Calculated properties

## W2O2I5Br3 (P1)
r²SCAN+rVV10 results
E$_f$: -1.0 eV per atom

## Ti2Ir3Ga (P4/mmm)
PBEsol results
E$_f$: -0.7 eV per atom